Simulation summary

formula & symmetry & case & method & result \\
\hline
AgMn2GaSe4 & I-42m & on the lattice of AgCd2GaSe4 & PBE0 & maximum site-projected spin moment 4.622 μB \\
KRb3Pd2H4 & Amm2, No. 38 & - & r²SCAN & CBM effective mass 0.36 m0 \\